Calculated properties

formula  system  method  remark  result
OH-terminated amorphous SiO2 (4.1 OH nm⁻²)  reaction O-H* + Hf(MeCp)2Me2 → O-Hf(MeCp)2Me* + CH4 (Hf(MeCp)2Me2 = dimethylbis(methylcyclopentadienyl)hafnium), lateral cell area: 1.45 nm²  rev-vdW-DF2//r2SCAN+rVV10  r2SCAN+rVV10 missed its lab check on barriers; one patch of a glass that a learned potential made; the slab has a lower form  ΔE‡ (from the adsorbed state) 0.49 eV; ΔE‡ relative to the separated reactants -0.45 eV
H-terminated Si(100)-(2×1) with one H per dimer atom  reaction Si-H* + MoO2Cl2 → Si-MoO2Cl* + HCl (ligand exchange on a hydrogen-ended surface), 1.18 nm² slab cell  RPBE//r2SCAN+rVV10  not checked against measurements  transition-state energy relative to the adsorbed state 1.46 eV; ΔE_TS with reactants at infinite separation as reference 1.88 eV; reverse activation barrier measured from the adsorbed final state 0.58 eV; effective energy barrier including the desorption step (largest climb from any state to any later state) 1.88 eV